Simulation summary

1. Cs2In2SiSe6 (I4/mcm): HSE06 calculated band gap 3.22 eV
2. rhombohedral CrCo7As24 (R-3): r2SCAN B_0 118 GPa
3. monoclinic ScHf5O11(OH) (P21/c): r2SCAN heat of formation -3.58 eV atom⁻¹
4. monoclinic PbTi2O6 (C2/m): the study of doping limits (r2SCAN, against HSE06's band edges) n-type doping limit (E_CBM − E_F) -0.50 eV, p-type doping limit above the VBM 1.30 eV
5. triclinic Ta3Sb5O16 (P-1): PBEsol volume per atom 13.5 Å3/atom
6. monoclinic PdHf2S4 (C2/m): r2SCAN heat of formation -1.52 eV atom⁻¹
7. monoclinic Ni8PdPt3Ir4O32 (P2): r2SCAN heat of formation -0.80 eV atom⁻¹
8. PdAl2Se3 (Cc): DD-r2SCANH with spin-orbit coupling E_g^dir − E_g (DD-r2SCANH) 0.29 eV